| Crystal | Symmetry | Case | Functional | Remark | Result |
|---|---|---|---|---|---|
| Mo1 N2 V1 | P-3m1 | under biaxial strain of -1.5% in the (0001) plane | LDA | - | density of states within about 0.2 eV of the Fermi level 0.447 states/eV per atom; mean Fermi velocity 5.227 10⁵ m/s |
| Rh1 Ru1 | R-3m | - | r2SCAN | - | density of states within about 0.2 eV of the Fermi level 0.963 states/eV per atom; mean Fermi velocity 6.591 10⁵ m/s |
| Hf1 N2 Nb1 | P-6m2 | - | RPBE | - | density of states within about 0.2 eV of the Fermi level 0.343 states/eV per atom; mean Fermi velocity 4.623 10⁵ m/s |
| SrNbSbS6 | P312 | - | LDA | doubtful | density of states within about 0.2 eV of the Fermi level 0.100 states/eV per atom |
| Au1 Cu1 Sn2 | P-6m2 | (0001)-plane biaxial strain: +1.6%, cell clamped out of plane | RPBE | - | density of states within about 0.2 eV of the Fermi level 0.365 states/eV per atom |
| Ga1 In1 S3 | I4/mcm | - | PBEsol | doubtful | density of states within about 0.2 eV of the Fermi level 0.225 states/eV per atom |
| C1 Sn7 | P3m1 | - | PBEsol | doubtful | density of states within about 0.2 eV of the Fermi level 0.335 states/eV per atom |
| Ta2NbSi6 | C222 | +6.75% shear strain between [100] and [001] | PBE | - | density of states within about 0.2 eV of the Fermi level 0.379 states/eV per atom; energy relative to the unstrained cell 28.83 meV/atom; shear stress 9.142 GPa |
| B1 YSb | - | in the YBi lattice | revPBE | - | density of states within about 0.2 eV of the Fermi level 0.140 states/eV per atom |
| VNbN2 | Pmm2 | - | revPBE | - | density of states within about 0.2 eV of the Fermi level 0.133 states/eV per atom |
| Pd1 Se1 Te1 | P3m1 | - | optB88-vdW | - | density of states within about 0.2 eV of the Fermi level 0.453 states/eV per atom; mean Fermi velocity 5.860 10⁵ m/s |
| C3 Hf2 N1 Ti2 | R-3m | -3% uniaxial deformation along [0001] | PBE | - | density of states within about 0.2 eV of the Fermi level 0.152 states/eV per atom; energy relative to the unstrained cell 14.30 meV/atom; uniaxial stress, positive in tension -13.43 GPa |
| Ge2 Si5 Sn3 | R3m | - | r2SCAN | doubtful | density of states within about 0.2 eV of the Fermi level 0.115 states/eV per atom |
| hcp Rh | - | - | r2SCAN | - | density of states within about 0.2 eV of the Fermi level 1.625 states/eV per atom |
| C1 N3 Nb4 | P3m1 | - | PBE | - | density of states within about 0.2 eV of the Fermi level 0.420 states/eV per atom |
| Nb1 Re1 S2 Se2 | P-6m2 | under biaxial strain of -3% in the (0001) plane | LDA | - | density of states within about 0.2 eV of the Fermi level 0.805 states/eV per atom |